PbSnSi$_{14}$ (space group No. 111) by PET-OMat-S (machine-learned potential) → frequency of the lowest Γ-point optical mode (negative values denote imaginary frequencies) 65.50 cm-1
InSb$_2$Ga$_3$N$_6$ (space group No. 157) by PET-OMat-S (machine-learned potential) → frequency of the lowest Γ-point optical mode (negative values denote imaginary frequencies) 76.00 cm-1
sulvanite copper niobium sulfide (space group No. 215), +2% uniaxial strain along [001], other dimensions held by LDA → frequency of the lowest Γ-point optical mode (negative values denote imaginary frequencies) 89.73 cm-1
ordered Sn$_{0.5}$Si$_{0.5}$O$_2$ (space group No. 46) by MACE-MPA-0+D3(BJ) (machine-learned potential) → frequency of the lowest Γ-point optical mode (negative values denote imaginary frequencies) -130.2 cm-1